First-principles data

OH on the Ir(111) surface at a hexafluoroacetylacetonate precoverage of 1.9 nm⁻², 1.61 nm² cell, hfac: hexafluoroacetylacetonate | r²SCAN+rVV10//rev-vdW-DF2 (remark: the same calculation in rev-vdW-DF2 missed its lab check on clean surfaces; the layer rearranges into a higher form than its reference, and a lower one may exist) | formation energy with H2O(g) and H2(g) as reference states -0.04 eV
O_i near the SiO2/4H-SiC(11-20) interface, 0.0 Å from interface 1 on the a-SiO2 side, q = +2: 3 Si neighbours, q = -2: 2 Si neighbours, EF = E_VBM(4H-SiC), O2 molecule as reference | HSE06 (remark: one site in one model; not checked against measurements) | formation energy, charge state 0 -0.87 eV
Al(dmap)Cl adsorbed on Al/Cu-terminated η2-CuAl(001) (axes b < c < a), dmap: 1-dimethylamino-2-propoxide | rev-vdW-DF2 (remark: this method missed its lab check) | formation energy, reference states Al(s), CH4(g), H2O(g), NH3(g), HCl(g) and H2(g) 0.10 eV
COOH on Br/Mo(321) at an Br precoverage of 6.3 atoms/nm², A = 1.11 nm² | RPBE//rev-vdW-DF2 (remark: the same calculation in rev-vdW-DF2 missed its lab check on clean surfaces) | formation energy (gas-phase references: H2O, CH4, H2) 2.32 eV | adsorption energy penalty vs. the clean surface (positive = weaker binding) 1.10 eV
CH3CCHC on Rh(100) | optB88-vdW//rev-vdW-DF2 (remark: the same calculation in rev-vdW-DF2 missed its lab check) | formation energy with CH4(g) and H2(g) as reference states 3.43 eV
F on O's site in amorphous InGaZnO4 of low density (4.75 g/cm³), mean over sites, Fermi level at the conduction band minimum, against ½F2 and ½O2 | DD-PBE0 (remark: a learned potential made the glass; not checked against measurements) | formation energy of the defect in the +1 charge state -0.03 eV
CH3NCH surface species on a NiAl(100) slab with aluminum termination | rev-vdW-DF2 (remark: this method missed its lab check) | formation energy (gas-phase references: CH4, NH3, H2) 0.63 eV
CH3CHI coadsorbed with EtCp on Ru(0001) (EtCp preadsorbed at 1.9 nm⁻²), A = 1.59 nm² | RPBE//rev-vdW-DF2 (remark: the same calculation in rev-vdW-DF2 missed its lab check on clean surfaces) | formation energy (gas-phase references: CH4, HI, H2) 3.64 eV